Simulation summary

formula & symmetry & functional & remark & density ρ [g cm⁻³] & measured \\
\hline
Ag₂Ba₃P₄ & C2/m, #12 & r2SCAN+rVV10 & - & 5.56 & - \\
Pd3S & I-4 & r²SCAN & - & 9.75 & Pd3S (Ama2): density = 9.58 g/cm³ (single crystal) \\
FeCaBN & P4/nmm, #129 & r²SCAN & - & 4.14 & - \\
In₈Sc & I4/mmm, #139 & r²SCAN & elastically unstable & 7.17 & - \\
AuAg₂GeSe₄ & I-4, #82 & r2SCAN+rVV10 & - & 6.63 & - \\
RuGd₃ & Pnma, #62 & r²SCAN & - & 8.69 & - \\
L21 GaFeNi₂ & - & r²SCAN & - & 8.68 & - \\
Sb₃TeSe₆ & P2₁/m, #11 & r2SCAN+rVV10 & - & 5.45 & - \\
MoWS₄ & Amm2, #38 & r2SCAN+rVV10 & elastically unstable & 6.14 & - \\
IrCoZr & Imma, #74 & r²SCAN & - & 12.2 & - \\
RhFe₂Sc₃Ge₃ & Amm2, #38 & r²SCAN & - & 6.44 & - \\
Rb2KYF6 & Fm-3m & r²SCAN & - & 3.39 & - \\